DFT results

compound, symmetry, system, theory, remark, result
AuAl2, Fm-3m, "Ta migration by the vacancy mechanism, on Al's site, paired with a vacancy of Al", r2SCAN meta-GGA, -, Bader charge of Ta (at the transition state) 1.11 e; magnetic moment of Ta (at the transition state) 0 μB; relaxation volume (at the transition state) 0.9 Å³; shortest Ta-Au distance (at the transition state) 2.59 Å; shortest Ta-Al distance (at the transition state) 2.83 Å
amorphous InGaZnO_x (In/Ga/Zn molar ratio 3/2/1), -, "O atom (bonded to 2 In and 1 Ga at 1.80 to 2.19 Å), defect-free, quenched sample 8", LAK on r2SCAN geometries, such values missed their lab check; a learned potential made the glass, quadrupole coupling C_Q of ¹⁷O 4.42 MHz
adsorbate-free Ag(111) surface, -, "ordered monolayer of the amine C12H27N (R-NH2 → RNH2*, R = dodecyl)", r2SCAN+rVV10 on rev-vdW-DF2 geometries, "this kind of calculation missed its lab check; at one density or more, not every molecule is bonded to the surface", "packing density with the lowest energy per molecule (out of 3.97, 4.63 and 5.56) 5.56 molecules/nm²"
clean GaAs(110), -, "reaction Ga(C2H5)3(g) → Ga(C2H5)2* + C2H5* (dissociative adsorption; Ga(C2H5)2 goes to the As atom and C2H5 to the Ga atom) at two top atoms that face each other across a trough (bare Ga and bare As), 1.35 nm² cell", r2SCAN+rVV10, not checked against measurements, adsorption energy before reaction (negative if bound) -1.33 eV; reaction energy (from the separated reactants to the product) -1.51 eV
wurtzite GaN, P63mc, "Be on Ga's site, charge 0, spin 1/2, about C3v symmetry, nucleus: Ga with 4 N at 1.95 to 1.97 Å, 5.13 Å from the atom with the most spin, mean of 3 alike", r2SCAN on HSE06 geometries, -, quadrupole coupling eQVzz/h of ⁶⁹Ga 3.18 MHz; net spin on the atom (in its Voronoi cell) 0.002 electrons
monoclinic (P21/c) ZrO2 with Eu on 6.25% of the cation sites and compensating vacancies on 1.56% of the O sites, -, "stress-free, one quasi-random Zr30Eu2O63 cell", r2SCAN+rVV10, -, mean Bader charge of Eu 2.21 e; mean Bader charge of Zr 2.68 e; mean Bader charge of O -1.35 e
"free-standing Hf₀.₅Zr₀.₅O₂ slab (parent phase: tetragonal P42/nmc, orientation: (100), cation layers: 8)", -, "indexed on a 3.6 × 3.6 × 5.2 Å cell, Hf and Zr in alternate planes, with 1 × (O replaced by 2 Cl) on each face per 37 Å² cell", r2SCAN+rVV10, not checked against measurements, "mean cation Bader charge in cation layer 1 (counted from the surface, mean of both faces) 2.60 e; mean cation Bader charge in cation layer 2 (counted from the surface, mean of both faces) 2.66 e; mean cation Bader charge in cation layer 3 (counted from the surface, mean of both faces) 2.68 e; mean cation Bader charge in cation layer 4 (counted from the surface, mean of both faces) 2.68 e"
amorphous In-Ga oxide (In:Ga = 2:1), -, "O atom (bonded to 3 In; 2.92 Å from the defect) at interstitial H (charge -1; as H on metal; nearest metals Ga at 1.6 Å, In at 2.3 Å, In at 2.9 Å, In at 3.5 Å and In at 3.6 Å)", LAK on r2SCAN geometries, such values missed their lab check; a learned potential made the glass; usually not the lowest form at this charge; includes a lasting rearrangement of the glass, quadrupole coupling C_Q of ¹⁷O 3.97 MHz